compound  space group  system  functional  result
Ni₆TaV  Pmm2  under biaxial strain of +2.4% in the (010) plane  r2SCAN  longest distance from Ni to its first shell of neighbours 2.696 Å; strain normal to the (010) plane -1.634 %
FeNi₂Te₄  C2/m  under biaxial strain of -0.5% in the (100) plane  PBEsol  longest distance from Ni to its first shell of neighbours 2.747 Å; strain normal to the (100) plane 0.529 %
DyNiRu  Imma  under biaxial strain of -2.4% in the (100) plane  PBEsol  longest distance from Ni to its first shell of neighbours 2.548 Å; strain normal to the (100) plane 2.687 %
Ni₃Ti₂  Cmcm  -  r2SCAN  longest distance from Ni to its first shell of neighbours 2.816 Å